Within GFN1-xTB (tight binding), B3 aluminum phosphide is found to have a Hill-averaged shear modulus G_H of 37.87 GPa, an E_Hill of 96.12 GPa, an elastic stiffness coefficient c11 of 102.6 GPa, an elastic stiffness coefficient c12 of 52.75 GPa, an elastic stiffness coefficient c44 of 50.12 GPa and a ν (Hill average) of 0.269.
Within PBEsol, Ba2Ag2BiAs in P-3m1 (2/2 SL) is found to have a Hill-averaged shear modulus G_H of 26.39 GPa, an E_Hill of 66.24 GPa, a ν (Hill average) of 0.255, a polycrystalline longitudinal elastic wave velocity v_l of 3.319 km s⁻¹, a polycrystalline shear wave velocity of 1.903 km s⁻¹ and a θ_D from the mean sound velocity of 203.9 K.